r²SCAN+rVV10 run on a shorted capacitor of polar (Pca21) ZrO2 (111) between Re(0001) electrodes, 6 cation planes thick, hcp Re strained to fit the film, abrupt single-domain model, polarization counted from cubic fluorite, planes counted from the interface that the polarization points away from (remark: not checked against measurements) finished: cation–anion polar displacement along the film normal in cation plane 1 = 0.15 Å, cation–anion polar displacement along the film normal in cation plane 2 = 0.17 Å, cation–anion polar displacement along the film normal in cation plane 3 = 0.16 Å, cation–anion polar displacement along the film normal in cation plane 4 = 0.16 Å, cation–anion polar displacement along the film normal in cation plane 5 = 0.16 Å, cation–anion polar displacement along the film normal in cation plane 6 = 0.14 Å
optB86b-vdW on r²SCAN geometries run on TiSi in Pnma, Ag migration by the interstitial mechanism, axes b < c < a (remark: not checked against measurements) finished: activation energy for migration in the [010] direction = 1.63 eV, Em (3D) = 2.03 eV, dissolution energy of Ag at the rate-limiting saddle point (reference: bulk silver) = 6.65 eV, E_int − E_min, with E_int for the true interstitial and E_min for the lowest-energy form, on a host site = 0.17 eV, Em for the direct interstitial mechanism, solute never residing on a host site = 1.46 eV
PBEsol on HSE06 geometries run on HfO2 in Pca21, N on O's site next to Si on Hf's site, charge 0, spin 1/2, on the O site with 3 Hf at a mean 2.10 Å, about C1 symmetry, nucleus: Hf with 6 O at 2.10 to 2.22 Å and 1 N at 2.24 Å, 2.24 Å from the atom with the most spin (remark: this charge is never the stable one; the electron may be partly the host's own; the isotropic part lacks core polarization) finished: ¹⁷⁷Hf isotropic hyperfine parameter a_iso = -16.9 MHz, dipolar ¹⁷⁷Hf hyperfine coupling constant T (A∥ = a_iso + 2T) = -0.47 MHz
HSE06-D3(BJ)//r²SCAN+rVV10 run on H-covered Ge(110) with one adatom bound to each topmost Ge, etch step (*Ge)(*GeH)2GeBr + HBr(g) → (*GeH)2GeBr2 + *GeH (HBr breaking the Ge-Ge back bond), 1.36 nm² surface cell (remark: its k-points omit Γ, so the gap may be too wide) finished: computed Eg of the thin slab before reaction, surface states included = 2.46 eV, vacuum-aligned HOMO level of the starting slab = -5.38 eV, E_LUMO − E_vac of the slab before reaction = -2.93 eV, computed energy gap Eg of the thin slab with its surface states at the transition state = 1.48 eV, computed thin-slab energy gap with the products still on the surface, taking surface states into account = 2.36 eV
rev-vdW-DF2 run on a parallel bilayer of BN sliding from Ab Bc to Ab Ca stacking, under a vertical pressure of 8 GPa, sites lettered from the bottom, anions in capitals (remark: not checked against measurements; this method probably binds layers somewhat too strongly) finished: barrier height along the sliding path = 13.35 meV per unit cell, areal sliding energy barrier = 2.450 meV Å⁻²
rev-vdW-DF2 run on Mo(CH2CHCH2)Cp(CO)2 adsorbed on Mo(110) precovered with 9.1 O per nm², surface cell area 1.75 nm² (remark: this method missed its lab check on clean surfaces; it may split as it lands) finished: shift in adsorption energy vs. the clean surface (positive if weaker) = 1.78 eV
optB88-vdW//rev-vdW-DF2 run on SiH3N(CH3)2* on Ni/Si-terminated NiSi(111) bearing 1.9 pre-adsorbed 1-dimethylamino-2-propoxide (dmap) ligands per nm², 1.54 nm² cell, dmap: 1-dimethylamino-2-propoxide (remark: the same calculation in rev-vdW-DF2 missed its lab check on clean surfaces; an adsorbed state may be short-lived; it may split as it lands; the layer has a lower arrangement that the search missed; the clean surface's cell may differ in width; it binds differently on the clean surface) finished: shift in adsorption energy vs. the clean surface (positive if weaker) = 0.12 eV
LAK ΔSCF on r²SCAN geometries run on InGaZnO4 quenched into the amorphous state at 3 K ps⁻¹, O atom (neighbours Zn at 1.92 Å (which has 4 O), In at 2.07 Å (4 O), In at 2.12 Å (6 O), Zn at 2.16 Å (3 O); 2.67 Å from the defect) at an O vacancy with one H 2.2 Å away (charge -1; as H on metal; the missing O was bonded to 1 In, 1 Ga and 2 Zn; the metals nearest to the vacant site are Ga at 1.7 Å, Zn at 1.8 Å, Zn at 2.3 Å, In at 2.4 Å and Zn at 2.9 Å) (remark: not checked against measurements; a learned potential made the glass; metals trap two of the electrons, and in HSE06 such forms are almost never as stable as charge +1; without the cell's charged background, about 0.2 eV higher per unit of positive charge) finished: O 1s core-level binding energy shift relative to the O average in the defect-free film = -0.10 eV
r²SCAN ΔSCF on HSE06 geometries run on a-HfO2/a-InGa3Zn2O8 stack, O atom (bonded to 1 Ga at 1.98 Å and 3 Hf at 2.19 to 2.35 Å; 2.2 Å from the defect's centre; 1.4 Å into the amorphous HfO2 from the interface) at an O vacancy (charge +2; 2.0 Å into the amorphous HfO2 from the interface) in a stack (remark: atoms' shifts narrowly missed their lab check; one small model of the interface) finished: O 1s BE shift vs. the same atom without the defect = 0.33 eV
DD-PBE0 on HSE06 geometries run on bixbyite In2O3 in Ia-3, C on O's site next to Ti on In's site, charge +2, spin 1/2, on the In site with 6 O at a mean 2.19 Å, about C1 symmetry, nucleus: Ti with 5 O at 1.97 to 2.07 Å and 1 C at 1.99 Å, part of the defect, 1.99 Å from the atom with the most spin finished: Voronoi spin population of the atom = 0.010 electrons
DD-PBE0 on HSE06 geometries run on zinc-blende gallium arsenide, W_i defect, charge +3, spin 3/2, about Td symmetry, nucleus: Ga with 4 As at 2.44 to 2.47 Å, 6.23 Å from the atom with the most spin, mean of 12 alike finished: Voronoi spin population of the atom = 0.002 electrons
PBE0-D3(BJ)/SMD//B3LYP-D4 run on the aqueous cleavage of the Sn-O bond of SnF3-OSn(OH)3 (a cluster model of SnO2) by HCl, 3 further explicit waters, etchant at 1 mol/L, its parts already together, a path on which the metal first binds the new group (remark: this method missed its lab check; the change with temperature is unreliable; the metal has fewer neighbors than in many solids, so may react far more easily than its film; the metal may hold too few waters; ωB97M-V's barriers on metals are below measured ones; forms with a further bridge, which can be much lower, were left out) finished: decadic logarithm of the Eyring–Polanyi rate per bond in s⁻¹ at 80 °C with the pre-formed etchant complex at 1 mol dm⁻³ = 3.4
LDA run on bilayer of MoSiGeN4 (N-Ge-N-Mo-N-Si-N from the bottom) on WSi2N4 in AbBcBbA BcCaCcB stacking, stacking notation starts at the bottom, capitals mark anions, common in-plane lattice imposed on the layers (remark: not checked against measurements) finished: interlayer spacing d (between the facing atomic planes) = 2.903 Å, Δφ (electrostatic potential in vacuum, above minus below) = 698.0 mV, frequency of the shearing vibration between rigid layers = 16.4 1/cm, out-of-plane rigid-layer mode frequency = 25.1 1/cm
G0W0@ωB97X-D3(BJ)//ωB97X-D3(BJ) run on gaseous InBr3(NCMe), name: (acetonitrile)tribromoindium (remark: not checked against measurements) finished: IE of occupied level 8, numbered from the top with degenerate levels merged = 17.6 eV, IE of occupied level 9, numbered from the top with degenerate levels merged = 19.1 eV, IE of occupied level 10, numbered from the top with degenerate levels merged = 22.9 eV, IE of occupied level 11, numbered from the top with degenerate levels merged = 23.4 eV, IE of occupied level 12, numbered from the top with degenerate levels merged = 25.2 eV, IE of occupied level 13, numbered from the top with degenerate levels merged = 25.3 eV
LDA run on perovskite-type BaTiO3 in which strontium replaces 2 of the barium atoms and hafnium replaces 2 of the titanium atoms in 8 formula units, disorder modeled by one quasirandom supercell at zero stress (remark: not checked against measurements) finished: formation energy relative to 0.75 perovskite BaTiO3 + 0.25 perovskite SrHfO3 = 30.8 meV per formula unit
LAK on r²SCAN geometries run on amorphous In-Ga-Zn-O (In:Ga:Zn = 1:4:1), O atom (bonded to 2 Ga and 1 Zn; 3.89 Å from the defect) at an O vacancy (charge +2; the missing O was bonded to 2 Ga and 1 Zn; nearest metals Ga at 2.3 Å, Zn at 2.4 Å, Ga at 2.6 Å, Ga at 3.5 Å and Ga at 3.6 Å) (remark: such values missed their lab check; a learned potential made the glass) finished: nuclear quadrupole coupling constant C_Q of ¹⁷O = 4.80 MHz
DD-PBE0 on HSE06 geometries run on diamond cubic silicon in Fd-3m, (Se_Si–Zn_Si) defect complex, charge +1, spin 1/2, about Cs symmetry, nucleus: Zn with 3 Si at 2.33 to 2.40 Å and 1 Se at 2.62 Å, part of the defect, 2.4 Å from the atom with the most spin (remark: probably depends on the cell's size) finished: Voronoi spin population of the atom = 0.094 electrons
r²SCAN+rVV10 run on wurtzite ZnO with 25% Li and 25% Ga on the cation sublattice, 0 GPa, one Zn24Li12Ga12O48 quasirandom supercell, lowest of the unconstrained ferroelectric switching paths found, 48 formula units finished: transition-state volume per cation = 22.84 Å³, c/a (TS) = 1.594, computed VBM–CBM gap (at the transition state) = 1.03 eV
r2SCAN run on antipolar Pbca-ZrO2 with 6.25% of the host cations replaced by lanthanum and 1.56% of the oxygen sites left vacant to compensate, in-plane lattice fixed to the polar phase's (111) plane at +1% biaxial strain, most stable orientation of this phase, one Zr30La2O63 special quasirandom structure (remark: not checked against measurements) finished: short lattice constant of the pseudocubic cell = 5.100 Å, intermediate pseudocubic lattice parameter = 5.157 Å, longest cell edge in the pseudocubic setting = 5.321 Å
r²SCAN+rVV10 run on ZrSiO4 (amorphous), one Ne atom, at one cell's bottleneck, in a ring of 5 Zr and 5 O atoms, centred 1.6 Å from the nearest atom of the undisturbed glass, closest contact Ne to O 2.31 Å, at the transition state (remark: a learned potential made the glass; bonds of the glass change) finished: harmonic wavenumber ν̃ of the highest-frequency guest mode in a rigid glass matrix = 310 1/cm, rigid-host harmonic frequency ω of guest mode 2 (in descending order of frequency) = 170 1/cm
PBEsol run on diffusion of the Si self-interstitial along the coincidence interface of Si-terminated NiSi2(111) with Ti-terminated TiN(111), matched at 7:12 surface cells, rotated by 10.9°, TiN strained by -2.8% and -2.8% (remark: the same calculation in r2SCAN missed its lab check; an idealized interface; a path might leave an antisite behind) finished: energy barrier to migration along [-101] = 1.71 eV, energy barrier to migration along [1-21] = 1.71 eV
r²SCAN+rVV10//rev-vdW-DF2 run on the reaction Pt(CH3)3(Cp)* → Pt(CH3)2(Cp)* + CH3* on Si-terminated PtSi(011) (axes b < a < c) precovered with 15.8 Si per nm², 1.58 nm² cell (remark: the same calculation in rev-vdW-DF2 missed its lab check on clean surfaces' barriers; the surface itself rearranges; the search may have missed a lower arrangement of the layer; it binds differently on the clean surface) finished: transition-state destabilisation relative to the clean surface, both energies referenced to the gas (positive = less stable) = 0.84 eV
r2SCAN run on WSi2 in I4/mmm, Cl trapped at a vacancy of Si, Cl next to 5 W and 5 Si finished: q_Bader(Cl) = -0.71 e, volume of the Cl atom's Bader basin = 14.4 Å³
PBEsol run on lone Zn ad-atom on Al(100) (remark: the same calculation in r2SCAN+rVV10 missed its lab check on metal adatoms) finished: E_ads (vs. isolated atom, negative = bound) = -1.432 eV
DD-r²SCAN run on rutile (titanium dioxide), Hg_Ti defect, total spin moment of 0 μB in the +2 charge state and 1 μB in the +1 charge state (remark: one charge is never the lowest (negative U); depends on the cell's size) finished: configuration-coordinate difference ΔQ between the q = +2 and q = +1 equilibrium geometries = 1.76 amu^½ Å, max. atomic displacement, +2/+1 = 0.13 Å
r2SCAN run on indium zinc oxide (amorphous, 1 In per 3 Zn), O atom (bonded to 1 In and 2 Zn; to 1 In and 3 Zn without the defect; 3.26 Å from the defect) at interstitial H (charge -1; as a hydroxyl; nearest metals Zn at 2.3 Å, Zn at 2.4 Å, Zn at 2.5 Å, Zn at 2.5 Å and Zn at 2.5 Å) (remark: not checked against measurements; a learned potential made the glass; it may ionize in a larger cell; metals trap two of the electrons, and in HSE06 such forms are almost never as stable as charge +1; without the cell's charged background, about 0.2 eV higher per unit of positive charge; with the core hole its sign may differ) finished: initial-state O 1s core-level shift (CLS) from the mean O binding energy in the defect-free film = -0.05 eV, O 1s binding energy shift in the initial-state approximation, relative to the same atom without the defect = 0.02 eV
HSE06 on r²SCAN geometries run on indium gallium oxide (amorphous, 2 In per 1 Ga), Ga atom (bonded to 5 O at 1.85 to 2.13 Å), defect-free, melt-quenched sample 4 (remark: such values missed their lab check; a learned potential made the glass) finished: ⁷¹Ga quadrupole coupling C_Q (eQV_zz/h) = -13.8 MHz
r²SCAN on HSE06 geometries run on periclase (magnesium oxide), (Al_Mg–Sc_Mg) defect complex, charge +1, spin 1/2, about C2v symmetry, nucleus: Mg with 6 O at 2.08 to 2.35 Å, 2.99 Å from the atom with the most spin, mean of 2 alike (remark: the isotropic part lacks core polarization) finished: ²⁵Mg Fermi contact term a_iso = -5.73 MHz, ²⁵Mg axial hyperfine parameter b (A∥ = a + 2b) = -0.46 MHz
rev-vdW-DF2 run on conversion of adsorbed Rh(cod) and adsorbed O into adsorbed Rh(cyclo[CCH2CH2CHCHCH2CH2CH]) and adsorbed OH on rhodium(100), cod: 1,5-cyclooctadiene (remark: this method missed its lab check) finished: activation energy relative to the separately adsorbed reactants = 0.74 eV
r2SCAN run on Zr in P63/mmc, Re migration by the vacancy mechanism, on Zr's site, paired with a vacancy of Zr (remark: this method missed its lab check on differences between solutes) finished: diffusion activation energy at the equilibrium vacancy concentration = 3.08 eV, Q at fixed vacancy concentration = 0.78 eV
r2SCAN run on Ru in P63/mmc, Ti-S pair (Ti on Ru's site and S on Ru's site), 96-site supercell, 2.62 Å apart, on lattice sites 2.65 Å apart, sharing 1 host neighbour finished: excess relaxation volume of the pair over the two separated defects combined = 0.1 Å³, maximum host-atom displacement = 0.07 Å, q_Bader(Ti) = 1.43 e, closest Ti-Ru contact = 2.66 Å, off-centre shift of titanium relative to its lattice site = 0.05 Å, q_Bader(S) = -0.61 e
r2SCAN run on 3C-SiC in F-43m, P on Si's site next to a vacancy of Si, in its lowest form at each charge (remark: the spin is unsure; not checked against measurements) finished: acceptor ionization energy (0/-) = 1.54 eV, pressure derivative of the (0/-1) level position above the valence-band maximum = 1 meV/GPa, shift per unit pressure of the (0/-1) trap depth measured from the conduction band edge, EC − ET = -3 meV/GPa